Computed values

| compound | space group | system | functional | remark | emission width at 0 K (electron capture at charge -1) [eV] | emission width at 0 K (hole capture at charge -2) [eV] |
|---|---|---|---|---|---|---|
| wurtzite AlN | P63mc | Y on Al's site next to a vacancy of Al, net spin 2 μB at charge -1 and 1 μB at charge -2, in a metastable form at charge -1 | HSE06 | such values missed their lab check | 0.51 | 0.42 |